Simulation summary

formula, space group, theory, spin-orbit splitting energy Δ_0 of the valence band [eV], valence-band spin splitting [meV], valence-band spin-splitting strength α_v [eV Å], conduction-band spin splitting [meV], k-linear conduction-band spin-splitting coefficient [eV Å]
IrFr₃F₆, "C2/m, No. 12", r²SCAN+SOC, 0.75, 0.00, 0.00, 0.00, 0.00